Calculations on RaO (P63/mmc, hexagonal) with GGA-PBEsol yield an average volume per atom of 21.9 A^3/atom.

Calculations on LaPbBi2 (P4/mmm, tetragonal) with LDA yield an average volume per atom of 29.2 A^3/atom.

Calculations on Co4Al3Si (P4/mmm, tetragonal) with r²SCAN yield a longitudinal wave speed c_L in a polycrystal of 7.487 km s⁻¹, a S-wave velocity of the polycrystalline material of 4.328 km s⁻¹ and a θ_D from elastic constants of 641.4 K.

Calculations on SrBi2O6 (P-31m, trigonal) (+1% uniaxial strain along [11-20]) with DD-r²SCANH yield a calculated minimum vertical band gap of 3.553 eV and a median optical transition energy of 9.516 eV.